Task: estimate the DFT-PBE result for Nb₂CN (Pnnm).
Answer: calculated density 8.030 g/cc, mean distance to the closest neighbouring atom 2.210 Å, average distance from N to its 6 nearest neighbors 2.231 Å and average distance from C to its 6 nearest neighbors 2.220 Å

Task: estimate the DFT-PBEsol result for YScTa2O8 (P1).
Answer: calculated density 7.628 g/cc, mean distance to the closest neighbouring atom 2.022 Å, a 5.065 Å, unit-cell edge length b 5.121 Å, cell length c 5.291 Å and average distance from Y to its 7 nearest neighbors 2.265 Å

Q: What does DFT-PBE give for HfSnGe₂Si₄O₁₆ (C2)?
A: The calculated density is 3.310 g/cc, the mean distance to the closest neighbouring atom is 1.672 Å, the a is 16.52 Å, the unit-cell edge length b is 7.392 Å, the cell length c is 7.425 Å and the conventional-cell β is 116.2 degrees.

Q: What does DFT-PBEsol give for SrEuSi₂Ge₂ (Imm2)?
A: The calculated density is 5.496 g/cc, the mean distance to the closest neighbouring atom is 2.625 Å, the a is 4.359 Å, the unit-cell edge length b is 4.402 Å, the cell length c is 13.89 Å and the average distance from Ge to its 3 nearest neighbors is 2.424 Å.

Task: estimate the DFT-PBE result for ordered Sn₂SbBr₀.₇₅Cl₀.₂₅ (R3̄m).
Answer: calculated density 5.563 g/cc, mean distance to the closest neighbouring atom 3.123 Å, a 8.990 Å, cell length c 21.90 Å, average distance from Cl to its 6 nearest neighbors 3.256 Å and average distance from Br to its 6 nearest neighbors 3.282 Å

Task: estimate the DFT-PBE result for MgZnSnO₄ (Imma).
Answer: calculated density 5.457 g/cc, mean distance to the closest neighbouring atom 2.031 Å, a 6.152 Å, unit-cell edge length b 6.181 Å, cell length c 8.718 Å and average distance from Sn to its 4 nearest neighbors 1.998 Å

Task: estimate the DFT-PBEsol result for Mg6P2SbAs (C2/m).
Answer: calculated density 2.874 g/cc, mean distance to the closest neighbouring atom 2.610 Å, a 8.423 Å, unit-cell edge length b 9.017 Å, cell length c 6.165 Å and conventional-cell β 93.48 degrees

Q: What does DFT-PBEsol give for ordered Na₀.₅Li₀.₅NO₃ (R3̄)?
A: The calculated density is 2.367 g/cc, the mean distance to the closest neighbouring atom is 1.461 Å, the a is 4.878 Å, the cell length c is 15.73 Å, the average distance from Na to its 6 nearest neighbors is 2.398 Å and the average distance from Li to its 6 nearest neighbors is 2.124 Å.

Task: estimate the DFT-PBEsol result for ordered Sn₀.₅Ge₀.₅Se₀.₅S₁.₅ (P1).
Answer: calculated density 3.861 g/cc, mean distance to the closest neighbouring atom 2.286 Å, a 5.685 Å, unit-cell edge length b 5.787 Å, cell length c 6.229 Å and average distance from S to its 2 nearest neighbors 2.329 Å

Task: estimate the DFT-PBEsol result for ordered AgCuZn₀.₂₅Cd₀.₇₅ (Pmm2).
Answer: calculated density 9.346 g/cc, mean distance to the closest neighbouring atom 2.630 Å, a 4.937 Å, unit-cell edge length b 5.488 Å, cell length c 7.136 Å and average distance from Cd to its 16 nearest neighbors 3.065 Å

Q: What does DFT-r2SCAN give for RuRhAl2 (P4/mmm)?
A: The calculated density is 8.118 g/cc, the mean distance to the closest neighbouring atom is 2.578 Å, the average distance from Rh to its 8 nearest neighbors is 2.578 Å and the average distance from Ru to its 8 nearest neighbors is 2.578 Å.

Q: What does DFT-PBE give for ordered PbSe₀.₇₅S₀.₂₅ (Pm3̄m)?
A: The calculated density is 7.784 g/cc, the mean distance to the closest neighbouring atom is 3.082 Å, the a is 6.164 Å, the average distance from S to its 6 nearest neighbors is 3.082 Å and the average distance from Se to its 6 nearest neighbors is 3.082 Å.